First-principles data

surface reaction CH$_{3}$CH$_{2}$OH_ads → CH$_{3}$CHOH_ads + H_ads on Ru(0001) with 11.8 × 10¹⁴ cm⁻² of preadsorbed F, 1.02 nm² cell
functional: harmonic transition-state theory on r2SCAN+rVV10//rev-vdW-DF2
remark: the same calculation in rev-vdW-DF2 missed its lab check on clean surfaces' barriers
log₁₀ of the forward rate constant k$_{f}$ (s⁻¹) at 200 °C: -3.6
log₁₀ of the forward rate constant k$_{f}$ (s⁻¹) at 300 °C: -0.8
log₁₀ of the forward rate constant k$_{f}$ (s⁻¹) at 400 °C: 1.2

surface reaction MoCl$_{4}$_ads → MoCl$_{3}$_ads + Cl_ads on Mo(321) with 12.6 × 10¹⁴ cm⁻² of preadsorbed NH, 1.11 nm² cell
functional: harmonic transition-state theory on optB88-vdW//rev-vdW-DF2
remark: the same calculation in rev-vdW-DF2 missed its lab check on clean surfaces' barriers; it may split as it lands; may be too fast, as any rise to the separated fragments isn't counted
log₁₀ of the forward rate constant k$_{f}$ (s⁻¹) at 200 °C: 2.2
log₁₀ of the forward rate constant k$_{f}$ (s⁻¹) at 300 °C: 4.1
log₁₀ of the forward rate constant k$_{f}$ (s⁻¹) at 400 °C: 5.3

TiI4(ad) + Al(CH3CH(CH2)CH3)2(ad) → TiI3(ad) + Al(CH3CH(CH2)CH3)2I(ad) on Al3Ti(110) (Al-terminated)
functional: harmonic transition-state theory on RPBE//rev-vdW-DF2
log10(k$_{f}$/s⁻¹) at 200 °C, per site at unit coverages: 2.9
log10(k$_{f}$/s⁻¹) at 300 °C, per site at unit coverages: 4.5
log10(k$_{f}$/s⁻¹) at 400 °C, per site at unit coverages: 5.6
log10 of the reverse rate constant in s⁻¹ at 300 °C, per site at unit coverages: 6.0

CH$_{2}$CH(ads) → C$_{2}$H$_{2}$(ads) + H(ads) on RuAl(110) with mixed Al/Ru termination
functional: harmonic transition-state theory on r2SCAN+rVV10//rev-vdW-DF2
remark: the same calculation in rev-vdW-DF2 missed its lab check on barriers; the saddle is mainly another motion than the bond's breaking; the slab's lower magnetic state isn't used
log₁₀ of the forward rate constant k$_{f}$ (s⁻¹) at 200 °C: 9.8
log₁₀ of the forward rate constant k$_{f}$ (s⁻¹) at 300 °C: 10.3
log₁₀ of the forward rate constant k$_{f}$ (s⁻¹) at 400 °C: 10.6
log10 of the reverse rate constant in s⁻¹ at 300 °C, per site at unit coverages: 1.1

elementary step MoI* + H* → Mo* + HI* on Mo$_{5}$Si$_{3}$(110) with Si termination
functional: harmonic transition-state theory on optB88-vdW//rev-vdW-DF2
remark: the same calculation in rev-vdW-DF2 missed its lab check on barriers; the path's real top is probably higher; only an estimate, as no saddle converged
log10(k$_{f}$/s⁻¹) at 200 °C, per site at unit coverages: -15.4
log10(k$_{f}$/s⁻¹) at 300 °C, per site at unit coverages: -10.3
log10(k$_{f}$/s⁻¹) at 400 °C, per site at unit coverages: -6.7
log10 of the reverse rate constant in s⁻¹ at 300 °C, per site at unit coverages: 11.9

reaction Ti(C6H6)2* → Ti(cyclo[CCHCHCHCHCH])(C6H6)* + H* on N/Ti-terminated TiN(100)
functional: harmonic transition-state theory on r2SCAN+rVV10//rev-vdW-DF2
remark: the same calculation in rev-vdW-DF2 missed its lab check on barriers; the barrier may be too low, as DFT didn't follow the whole path
log₁₀ of the forward rate constant k$_{f}$ (s⁻¹) at 200 °C: 3.7
log₁₀ of the forward rate constant k$_{f}$ (s⁻¹) at 300 °C: 5.3
log₁₀ of the forward rate constant k$_{f}$ (s⁻¹) at 400 °C: 6.4
log10 of the reverse rate constant in s⁻¹ at 300 °C, per site at unit coverages: 3.3
log10 of the reactive sticking probability at 300 °C: -1.9

reaction Rh(MeCp)(chd)* → Rh(MeCp)* + chd* on Rh(211) precovered with 1.7 (MeCp) per nm², 1.78 nm² cell, chd: 1,3-cyclohexadiene
functional: harmonic transition-state theory on optB88-vdW//rev-vdW-DF2
remark: the same calculation in rev-vdW-DF2 missed its lab check on clean surfaces' barriers; an adsorbed state may be short-lived; the layer has a lower arrangement that the search missed; DFT didn't follow the whole path; may be too fast, as any rise to the separated fragments isn't counted
log₁₀ of the forward rate constant k$_{f}$ (s⁻¹) at 200 °C: -2.6
log₁₀ of the forward rate constant k$_{f}$ (s⁻¹) at 300 °C: 0.1
log₁₀ of the forward rate constant k$_{f}$ (s⁻¹) at 400 °C: 2.0

dissociation of adsorbed NO into adsorbed N and O on Ir(100)
functional: harmonic transition-state theory on r2SCAN+rVV10//rev-vdW-DF2
remark: the same calculation in rev-vdW-DF2 missed its lab check on barriers
log₁₀ of the forward rate constant k$_{f}$ (s⁻¹) at 200 °C: 10.3
log₁₀ of the forward rate constant k$_{f}$ (s⁻¹) at 300 °C: 10.6
log₁₀ of the forward rate constant k$_{f}$ (s⁻¹) at 400 °C: 10.9
log10 of the reverse rate constant in s⁻¹ at 300 °C, per site at unit coverages: 3.3

reaction Co(tmeda)Cl2* → Co(CH3N(CH2)CH2CH2N(CH3)CH3)Cl2* + H* on Si-terminated CoSi2(111), tmeda: tetramethylethylenediamine
functional: harmonic transition-state theory on r2SCAN+rVV10//rev-vdW-DF2
remark: the same calculation in rev-vdW-DF2 missed its lab check on barriers; the barrier may be far too high, as the path may not begin at the reactant's lowest pose
log₁₀ of the forward rate constant k$_{f}$ (s⁻¹) at 200 °C: 1.4
log₁₀ of the forward rate constant k$_{f}$ (s⁻¹) at 300 °C: 3.6
log₁₀ of the forward rate constant k$_{f}$ (s⁻¹) at 400 °C: 5.2

elementary step Al(CH$_{3}$)BrCl* → Al(CH$_{3}$)Cl* + Br* on D0₂₃-type ZrAl$_{3}$(110) with Al termination
functional: harmonic transition-state theory on optB88-vdW//rev-vdW-DF2
remark: the same calculation in rev-vdW-DF2 missed its lab check on barriers
log₁₀ of the forward rate constant k$_{f}$ (s⁻¹) at 200 °C: 11.8
log₁₀ of the forward rate constant k$_{f}$ (s⁻¹) at 300 °C: 12.0
log₁₀ of the forward rate constant k$_{f}$ (s⁻¹) at 400 °C: 12.0
log10 of the reverse rate constant in s⁻¹ at 300 °C, per site at unit coverages: 11.4
log10 of the reactive sticking probability at 300 °C: 0.0

decomposition SiBr$_{2}$CH$_{3}$* → CH$_{3}$* + SiBr$_{2}$* on MoSi$_{2}$(110) (tetragonal, Mo/Si-terminated)
functional: harmonic transition-state theory on rev-vdW-DF2
remark: this method missed its lab check on barriers
log₁₀ of the forward rate constant k$_{f}$ (s⁻¹) at 200 °C: -3.1
log₁₀ of the forward rate constant k$_{f}$ (s⁻¹) at 300 °C: -0.4
log₁₀ of the forward rate constant k$_{f}$ (s⁻¹) at 400 °C: 1.5
log10 of the reverse rate constant in s⁻¹ at 300 °C, per site at unit coverages: 4.4

dissociation of adsorbed Al(CH$_{3}$)F$_{2}$ into adsorbed AlF$_{2}$ and CH$_{3}$ on the Al-terminated NiAl(100) surface
functional: harmonic transition-state theory on RPBE//rev-vdW-DF2
log₁₀ of the forward rate constant k$_{f}$ (s⁻¹) at 200 °C: 5.6
log₁₀ of the forward rate constant k$_{f}$ (s⁻¹) at 300 °C: 6.8
log₁₀ of the forward rate constant k$_{f}$ (s⁻¹) at 400 °C: 7.6
log10 of the reverse rate constant in s⁻¹ at 300 °C, per site at unit coverages: 7.0
log10 of the reactive sticking probability at 300 °C: 0.0

surface reaction CH$_{2}$CH* → C$_{2}$H$_{2}$* + H* over ZrSi$_{2}$(021), Si-terminated, axes c < a < b
functional: harmonic transition-state theory on RPBE//rev-vdW-DF2
log₁₀ of the forward rate constant k$_{f}$ (s⁻¹) at 200 °C: 3.5
log₁₀ of the forward rate constant k$_{f}$ (s⁻¹) at 300 °C: 5.1
log₁₀ of the forward rate constant k$_{f}$ (s⁻¹) at 400 °C: 6.2
log10 of the reverse rate constant in s⁻¹ at 300 °C, per site at unit coverages: 5.9

reaction Ru(acac)2(CO)2* → Ru(CH3C(O)CC(CH3)O)(acac)(CO)2* + H* on Ru/Si-terminated CsCl-type RuSi(110), acac: acetylacetonate
functional: harmonic transition-state theory on optB88-vdW//rev-vdW-DF2
remark: the same calculation in rev-vdW-DF2 missed its lab check on barriers
log₁₀ of the forward rate constant k$_{f}$ (s⁻¹) at 200 °C: 2.7
log₁₀ of the forward rate constant k$_{f}$ (s⁻¹) at 300 °C: 4.5
log₁₀ of the forward rate constant k$_{f}$ (s⁻¹) at 400 °C: 5.8

MoOCl$_{4}$(ads) → MoCl$_{4}$(ads) + O(ads) on Mo$_{3}$Si(110) (Si termination, Si precoverage 8.9 nm⁻²), 1.35 nm² cell
functional: harmonic transition-state theory on RPBE//rev-vdW-DF2
remark: an adsorbed state may be short-lived; it may split as it lands; the surface itself rearranges; only an estimate, as no saddle converged; may be too fast, as any rise to the separated fragments isn't counted
log₁₀ of the forward rate constant k$_{f}$ (s⁻¹) at 200 °C: 3.8
log₁₀ of the forward rate constant k$_{f}$ (s⁻¹) at 300 °C: 5.5
log₁₀ of the forward rate constant k$_{f}$ (s⁻¹) at 400 °C: 6.7

reaction Al(acac)(CH3)2* → Al(acac)(CH3)* + CH3* on Al-terminated Ni2Al3(10-11), acac: acetylacetonate
functional: harmonic transition-state theory on optB88-vdW//rev-vdW-DF2
remark: the same calculation in rev-vdW-DF2 missed its lab check on barriers
log₁₀ of the forward rate constant k$_{f}$ (s⁻¹) at 200 °C: 7.3
log₁₀ of the forward rate constant k$_{f}$ (s⁻¹) at 300 °C: 8.1
log₁₀ of the forward rate constant k$_{f}$ (s⁻¹) at 400 °C: 8.7
log10 of the reverse rate constant in s⁻¹ at 300 °C, per site at unit coverages: 4.4
log10 of the reactive sticking probability at 300 °C: 0.0

surface step TiBr$_{4}$* + H* → TiBr$_{3}$* + HBr* on the Si-terminated (111) surface of C54 TiSi$_{2}$ with 17.6 pre-adsorbed H per nm², 1.36 nm² cell
functional: harmonic transition-state theory on RPBE//rev-vdW-DF2
remark: the surface itself rearranges; an adsorbed state may be short-lived; the layer has a lower arrangement that the search missed; the barrier may be too high, as the path starts above the reactants' lowest state; the layer rearranges into a higher form than its reference, and a lower one may exist; the search may have missed a lower arrangement of the layer; may include a further rebuilding of the surface; the path's real top is probably higher; only an estimate, as no saddle converged; may be too fast, as any rise to the separated fragments isn't counted
log10(k$_{f}$/s⁻¹) at 200 °C, per site at unit coverages: -15.1
log10(k$_{f}$/s⁻¹) at 300 °C, per site at unit coverages: -10.2
log10(k$_{f}$/s⁻¹) at 400 °C, per site at unit coverages: -6.7

reaction Hf(N(CH3)2)(NH3)(Cp)* → Hf(N(CH3)2)(NH2)(Cp)* + H* on Hf/N-terminated HfN(100)
functional: harmonic transition-state theory on optB88-vdW//rev-vdW-DF2
remark: the same calculation in rev-vdW-DF2 missed its lab check on barriers; the barrier may be too low, as DFT didn't follow the whole path
log₁₀ of the forward rate constant k$_{f}$ (s⁻¹) at 200 °C: 9.1
log₁₀ of the forward rate constant k$_{f}$ (s⁻¹) at 300 °C: 9.8
log₁₀ of the forward rate constant k$_{f}$ (s⁻¹) at 400 °C: 10.3
log10 of the reverse rate constant in s⁻¹ at 300 °C, per site at unit coverages: -8.7

reaction Ta(NH3)Cp2* → Ta(NH2)Cp2* + H* on N-terminated ε-TaN(10-11)
functional: harmonic transition-state theory on r2SCAN+rVV10//rev-vdW-DF2
remark: the same calculation in rev-vdW-DF2 missed its lab check on barriers
log₁₀ of the forward rate constant k$_{f}$ (s⁻¹) at 200 °C: 5.6
log₁₀ of the forward rate constant k$_{f}$ (s⁻¹) at 300 °C: 6.8
log₁₀ of the forward rate constant k$_{f}$ (s⁻¹) at 400 °C: 7.7
log10 of the reverse rate constant in s⁻¹ at 300 °C, per site at unit coverages: -3.6

reaction AlI3* → AlI2* + I* on Al-terminated θ-CuAl2(001) precovered with 2.2 acac per nm², 1.83 nm² cell, acac: acetylacetonate
functional: harmonic transition-state theory on r2SCAN+rVV10//rev-vdW-DF2
remark: the same calculation in rev-vdW-DF2 missed its lab check on clean surfaces' barriers; the layer rearranges into a higher form than its reference, and a lower one may exist; the layer has a lower arrangement that the search missed; the surface itself rearranges; may be too fast, as any rise to the separated fragments isn't counted
log₁₀ of the forward rate constant k$_{f}$ (s⁻¹) at 200 °C: 10.3
log₁₀ of the forward rate constant k$_{f}$ (s⁻¹) at 300 °C: 10.7
log₁₀ of the forward rate constant k$_{f}$ (s⁻¹) at 400 °C: 11.1

dissociation of adsorbed Si$_{2}$Cl$_{6}$ into adsorbed SiCl$_{2}$SiCl$_{3}$ and Cl on CO-precovered Ni/Si-terminated NiSi(111) (6.9 CO/nm²), 1.16 nm² cell
functional: harmonic transition-state theory on RPBE//rev-vdW-DF2
remark: the surface itself rearranges; the barrier may be too low, as DFT didn't follow the whole path; may be too fast, as any rise to the separated fragments isn't counted; the reactant is unbound in this method, so this means little
log₁₀ of the forward rate constant k$_{f}$ (s⁻¹) at 200 °C: -5.3
log₁₀ of the forward rate constant k$_{f}$ (s⁻¹) at 300 °C: -2.1
log₁₀ of the forward rate constant k$_{f}$ (s⁻¹) at 400 °C: 0.1

cyclo[C(CH$_{3}$)(SiI)CHCHCHCH](ads) → MeCp(ads) + SiI(ads) on ScSi(010), Sc/Si-terminated, axes c < a < b
functional: harmonic transition-state theory on rev-vdW-DF2
remark: this method missed its lab check on barriers; the path may rise further; the barrier may be far too high, as the path may not begin at the reactant's lowest pose; only an estimate, as no saddle converged; further bonds break past the saddle
log₁₀ of the forward rate constant k$_{f}$ (s⁻¹) at 200 °C: 4.0
log₁₀ of the forward rate constant k$_{f}$ (s⁻¹) at 300 °C: 5.6
log₁₀ of the forward rate constant k$_{f}$ (s⁻¹) at 400 °C: 6.7
log10 of the reverse rate constant in s⁻¹ at 300 °C, per site at unit coverages: -21.2

CH$_{2}$C(O)CHCCH* → CH$_{2}$CCHCCH* + O* on Al-precovered Al/Ir-terminated IrAl(110) (11.7 Al/nm²), 1.02 nm² cell
functional: harmonic transition-state theory on RPBE//rev-vdW-DF2
remark: the surface itself rearranges
log₁₀ of the forward rate constant k$_{f}$ (s⁻¹) at 200 °C: 0.4
log₁₀ of the forward rate constant k$_{f}$ (s⁻¹) at 300 °C: 2.8
log₁₀ of the forward rate constant k$_{f}$ (s⁻¹) at 400 °C: 4.5

bimolecular surface reaction of WO$_{2}$Cl$_{2}$ and AlH$_{2}$ adsorbates to AlH$_{2}$Cl and WO$_{2}$Cl adsorbates on the (110) face of tungsten
functional: harmonic transition-state theory on RPBE//rev-vdW-DF2
remark: a pose with a barely broken bond is lower; an earlier saddle may be higher
log10(k$_{f}$/s⁻¹) at 200 °C, per site at unit coverages: 12.0
log10(k$_{f}$/s⁻¹) at 300 °C, per site at unit coverages: 12.0
log10(k$_{f}$/s⁻¹) at 400 °C, per site at unit coverages: 12.0

decomposition of SiH$_{3}$CH$_{3}$* to CH$_{3}$* + SiH$_{3}$* on t-WSi$_{2}$(112) with Si termination and a precoverage of 8.0 Cl/nm², 1.24 nm² cell
functional: harmonic transition-state theory on optB88-vdW//rev-vdW-DF2
remark: the same calculation in rev-vdW-DF2 missed its lab check on clean surfaces' barriers; the surface itself rearranges; the layer rearranges into a lower form than its reference; the layer has a lower arrangement that the search missed; counts from the reactant's rearranged layer; the top may be too high, as its layer is in a higher form than the reactant's; may include a further rebuilding of the surface; only an estimate, as no saddle converged
log₁₀ of the forward rate constant k$_{f}$ (s⁻¹) at 200 °C: -23.6
log₁₀ of the forward rate constant k$_{f}$ (s⁻¹) at 300 °C: -17.7
log₁₀ of the forward rate constant k$_{f}$ (s⁻¹) at 400 °C: -13.6

dissociation of adsorbed Al(CH$_{3}$)$_{2}$Cl into adsorbed Al(CH$_{3}$)Cl and CH$_{3}$ on mixed Al/Sc-terminated Al$_{3}$Sc(111) precovered with 16.4 aluminum atoms per nm², 1.16 nm² cell
functional: harmonic transition-state theory on RPBE//rev-vdW-DF2
remark: the surface itself rearranges; an adsorbed state may be short-lived; the saddle has no imaginary mode on a rigid slab; may be too fast, as any rise to the separated fragments isn't counted
log₁₀ of the forward rate constant k$_{f}$ (s⁻¹) at 200 °C: 6.9
log₁₀ of the forward rate constant k$_{f}$ (s⁻¹) at 300 °C: 7.7
log₁₀ of the forward rate constant k$_{f}$ (s⁻¹) at 400 °C: 8.3

Cl elimination from adsorbed Si$_{2}$Cl$_{6}$ to adsorbed SiCl$_{2}$SiCl$_{3}$ on Si-terminated IrSi(011) (lattice axes b < a < c) carrying 19.1 Ir/nm², 1.57 nm² cell
functional: harmonic transition-state theory on RPBE//rev-vdW-DF2
remark: the surface itself rearranges; the saddle is mainly another motion than the bond's breaking; may be too fast, as any rise to the separated fragments isn't counted; the reactant is unbound in this method, so this means little
log₁₀ of the forward rate constant k$_{f}$ (s⁻¹) at 200 °C: 8.3
log₁₀ of the forward rate constant k$_{f}$ (s⁻¹) at 300 °C: 9.0
log₁₀ of the forward rate constant k$_{f}$ (s⁻¹) at 400 °C: 9.5

the reaction CoH(PF3)3* → Co(PF3)3* + H* on Co(0001)
functional: harmonic transition-state theory on optB88-vdW//rev-vdW-DF2
remark: the same calculation in rev-vdW-DF2 missed its lab check on barriers
log₁₀ of the forward rate constant k$_{f}$ (s⁻¹) at 200 °C: 10.2
log₁₀ of the forward rate constant k$_{f}$ (s⁻¹) at 300 °C: 10.6
log₁₀ of the forward rate constant k$_{f}$ (s⁻¹) at 400 °C: 10.8

SiH$_{4}$(ads) → SiH$_{3}$(ads) + H(ads) on RhSi(011) (MnP structure, b < a < c), Si termination, Si precoverage 12.6 nm⁻², 1.58 nm² cell
functional: harmonic transition-state theory on optB88-vdW//rev-vdW-DF2
remark: the same calculation in rev-vdW-DF2 missed its lab check on clean surfaces' barriers; the search may have missed a lower arrangement of the layer
log₁₀ of the forward rate constant k$_{f}$ (s⁻¹) at 200 °C: 7.0
log₁₀ of the forward rate constant k$_{f}$ (s⁻¹) at 300 °C: 7.7
log₁₀ of the forward rate constant k$_{f}$ (s⁻¹) at 400 °C: 8.2
log10 of the reverse rate constant in s⁻¹ at 300 °C, per site at unit coverages: 2.4
log10 of the reactive sticking probability at 300 °C: -3.5

surface reaction Ta(CH$_{3}$)$_{3}$Cl$_{2}$* → Ta(CH$_{2}$)(CH$_{3}$)$_{2}$Cl$_{2}$* + H* over Si-terminated TaSi$_{2}$(10$\bar{1}$2) with a preadsorbed H density of 13.8 per nm², 1.53 nm² cell
functional: harmonic transition-state theory on rev-vdW-DF2
remark: this method missed its lab check on clean surfaces' barriers; the surface itself rearranges; may be too fast, as any rise to the separated fragments isn't counted
log₁₀ of the forward rate constant k$_{f}$ (s⁻¹) at 200 °C: -6.8
log₁₀ of the forward rate constant k$_{f}$ (s⁻¹) at 300 °C: -3.6
log₁₀ of the forward rate constant k$_{f}$ (s⁻¹) at 400 °C: -1.3
log10 γ (reaction probability per gas-phase collision with the surface, no blocking by the layer, 300 °C): -16.4

I loss from SiFI3* to give SiFI2* and I* on the Si-terminated (210) facet of HfSi (axis convention b < c < a)
functional: harmonic transition-state theory on r2SCAN+rVV10//rev-vdW-DF2
remark: the same calculation in rev-vdW-DF2 missed its lab check on barriers; an adsorbate has partly split; it probably has a faster way to split; no saddle, as the path falls straight to the products
log₁₀ of the forward rate constant k$_{f}$ (s⁻¹) at 200 °C: 11.4
log₁₀ of the forward rate constant k$_{f}$ (s⁻¹) at 300 °C: 11.5
log₁₀ of the forward rate constant k$_{f}$ (s⁻¹) at 400 °C: 11.6

Langmuir–Hinshelwood step Si$_{3}$H$_{8}$* + Cl* → SiH$_{3}$SiH$_{2}$SiH$_{2}$* + HCl* on Cl-precovered (8.7 Cl per nm²), Si-terminated NiSi$_{2}$(111), 1.15 nm² cell
functional: harmonic transition-state theory on RPBE//rev-vdW-DF2
remark: the surface itself rearranges; the layer rearranges into a higher form than its reference, and a lower one may exist; the barrier may be too high, as the path starts above the reactants' lowest state; only an estimate, as no saddle converged
log10(k$_{f}$/s⁻¹) at 200 °C, per site at unit coverages: -22.4
log10(k$_{f}$/s⁻¹) at 300 °C, per site at unit coverages: -16.4
log10(k$_{f}$/s⁻¹) at 400 °C, per site at unit coverages: -12.2
log10 of the reverse rate constant in s⁻¹ at 300 °C, per site at unit coverages: -9.4